Computed values

GaCuSrSi2 in I-4m2, (100) face, film 6.4 angstroms in thickness
functional: r2SCAN
E_vac − E_F: 3.88 eV